Computed values

Task: estimate the PBEsol on rescaled r2SCAN geometries result for the Pt_Ni-H_i pair in orthorhombic NiSi (nickel monosilicide) (space group Pnma) (MnP type structure, 96-site supercell) (remark: not checked against measurements; only an order of magnitude, with no vibrational entropy).
Answer: base-10 logarithm of the mass-action constant for pair formation at 100 °C (dilute solution, concentrations per host atom) 0.6 and base-10 logarithm of the mass-action constant for pair formation at 400 °C (dilute solution, concentrations per host atom) 0.4

Q: What does r2SCAN on r2SCAN+rVV10 geometries give for a freestanding Hf0.5Zr0.5O2 membrane with (101) faces and 5 cation layers, derived from the tetragonal P42/nmc polymorph (indexed on a 3.6 × 3.6 × 5.2 Å cell, Hf and Zr in alternate planes, with 4 HF taken up on each face per 45 Å² cell) (remark: not checked against measurements; it may have no barrier to the lower form; sensitive to the arrangement of H; only metastable)?
A: The abs. face-to-face vacuum-level offset is 0.22 eV.

Q: What does r2SCAN+rVV10 give for the band of the C-O stretch of O bonded to C and two W (the lower in wavenumber of 2 such; one mode per cell) at the reacting site after the step Mo(CO)6 → Mo(CO)5* + CO* on bare W(110) (1.1 nm² cell) (remark: such values missed their lab check in r2SCAN+rVV10; the product may have lower forms)?
A: The wave number (harmonic) is 991 1/cm.

Task: estimate the DFT-HSE06 result for a nearest-neighbor Hf_Al–Sc_Al pair in AlN (aluminium nitride) (charge 0, spin 1/2, about C1 symmetry, nucleus: Al with 4 N at 1.84 to 1.91 Å, 3.14 Å from the atom with the most spin).
Answer: ²⁷Al quadrupolar coupling constant 3.19 MHz, EFG asymmetry (V_xx − V_yy)/V_zz 0.45, N↑ − N↓ in the atom's Voronoi cell 0.005 electrons, s contribution to the site's PAW-sphere spin magnetisation 0.002 electrons, PAW-sphere p spin population of the atom 0.002 electrons and atomic d spin population ρ_d (PAW sphere) 0.001 electrons

Task: estimate the r2SCAN on HSE06 geometries result for a nearest-neighbor Mg_Hf–W_Hf pair in baddeleyite-type hafnium dioxide (charge -2, spin 1, about C1 symmetry, nucleus: Mg with 6 O at 2.03 to 2.25 Å, part of the defect, 3.16 Å from the atom with the most spin).
Answer: e²qQ/h for ²⁵Mg 3.78 MHz and N↑ − N↓ in the atom's Voronoi cell 0.002 electrons

Task: estimate the LAK on r2SCAN geometries result for an O atom (bonded to 1 In, 1 Ga and 2 Zn; 2.56 Å from the defect) at an O vacancy holding one H (charge -1; as H on metal; the missing O was bonded to 2 In and 2 Zn; nearest metals Zn at 1.9 Å, In at 2.2 Å, In at 2.3 Å, Zn at 2.3 Å and Zn at 3.0 Å) in amorphous phase of In-Ga-Zn-O with 3:1:1 cation stoichiometry (remark: such values missed their lab check; a learned potential made the glass; it may ionize in a larger cell; metals trap two of the electrons, and in HSE06 such forms are almost never as stable as charge +1).
Answer: ¹⁷O NMR quadrupolar coupling parameter C_Q 2.80 MHz

Q: What does harmonic transition-state theory on RPBE//rev-vdW-DF2 give for the dissociation of adsorbed (CH3)2NNH2 into adsorbed CH3N(CH2)NH2 and H on CO-precovered Ru(0001) (9.8 CO per nm²) (1.02 nm² cell) (remark: the layer rearranges into a higher form than its reference, and a lower one may exist; may be too fast, as any rise to the separated fragments isn't counted; the reactant is unbound in this method, so this means little)?
A: The lg(k_fwd/s⁻¹) at 200 °C is 5.8, the lg(k_fwd/s⁻¹) at 300 °C is 7.1 and the lg(k_fwd/s⁻¹) at 400 °C is 8.0.

Q: What does HSE06 on r2SCAN geometries give for a Ga atom (bonded to 4 O; 2.82 Å from the defect) at interstitial H (charge -1; as H on metal; nearest metals Ga at 1.5 Å, Ga at 2.2 Å, Ga at 2.7 Å, Ga at 2.8 Å and Ga at 2.9 Å) in am-Ga2O3 (remark: such values missed their lab check; a learned potential made the glass; usually not the lowest form at this charge)?
A: The gallium-71 quadrupolar coupling C_Q is -11.4 MHz.

Task: estimate the DFT-r2SCAN result for Hf solute atom at the [1-10]-axis Σ3 symmetric tilt CSL boundary on the (111) plane of bcc Mo (one solute atom per 0.69 nm²) (remark: only its sign was checked against measurements).
Answer: ΔW_sep per solute atom (Rice-Wang), solute at the most stable site of either fracture surface, negative for embrittlement -0.19 eV and change in the Griffith work of interfacial separation due to the solute (most stable site on either fracture surface) -0.04 J/m^2

Task: estimate the r2SCAN+rVV10//rev-vdW-DF2 result for the reaction AlI3* → AlI2* + I* on Al/Ni-terminated NiAl(110) precovered with 1.2 iPr-amd per nm² (1.64 nm² cell, iPr-amd: N,N'-diisopropylacetamidinate) (remark: the same calculation in rev-vdW-DF2 missed its lab check on clean surfaces' barriers; no saddle was found on the path).
Answer: apparent activation energy along the proposed path, relative to the reactant in the gas phase -2.20 eV

Task: estimate the r2SCAN+rVV10 result for Sc,P-codoped polar orthorhombic Hf0.5Zr0.5O2 (Pca2₁) with 9.38% Sc and 9.38% P on the cation sites (stress-free, one quasi-random Hf13Zr13Sc3P3O64 cell).
Answer: volume/cation 33.49 Å^3 and average anion off-centering along the polar direction, relative to the fluorite sites 0.215 Å

Task: estimate the DFT-HSE06 result for N_O near the a-HfO2/a-InGaZn4O7 interface (5.5 Å into the amorphous HfO2 from interface 2, at a site bonded to 4 Hf) (remark: one site in one model; includes a wider rearrangement of the stack; not converged with the cell's size; this method missed its lab check; includes rebonding).
Answer: optical (vertical) transition level ε_opt(+4→+5) with respect to the valence band maximum of amorphous InGaZn4O7 0.57 eV, E_rel (q: +4 → +5, after the vertical transition) 1.76 eV and ΔQ (+5/+4) 11.4 amu^½ Å

Q: What does optB86b-vdW on r2SCAN geometries give for the point defect Re_Si in cubic CoSi2 (cobalt disilicide) (space group Fm-3m) (remark: not checked against measurements)?
A: The solution energy of Re relative to bulk Re and bulk Si is 0.83 eV.

Q: What does DFT-PBEsol give for wurtzite ZnO co-doped with Li (8.33% of cation sites) and Y (8.33% of cation sites) (stress-free, one quasi-random Zn40Li4Y4O48 cell) (remark: the same calculation in r2SCAN+rVV10 missed its lab check)?
A: The high-frequency relative permittivity ε_∞ perpendicular to c is 4.71 and the optical dielectric constant along the c-axis is 4.75.

Task: estimate the PBEsol ΔSCF on r2SCAN geometries result for a nearest-neighbor F_N–In_Ga pair in GaN (gallium mononitride) (charge +2, atom: N with 3 Ga at 1.92 to 1.96 Å and 1 In at 2.07 Å, 2.1 Å from the defect) (remark: such values missed their lab check).
Answer: E_B(N 1s) − E_B(N 1s, perfect crystal) 0.73 eV

Task: estimate the DD-r2SCAN result for the point defect Tc_Si in β-trisilicon tetranitride (space group P6_3/m) (net spin 1 μB at charge -2 and 0 μB at charge -3, in a metastable form at charge -3) (remark: one charge is never the lowest (negative U); a lower electronic state was found).
Answer: ΔQ (-2/-3) 3.57 amu^½ Å and largest atom displacement on changing charge state, -2/-3 0.31 Å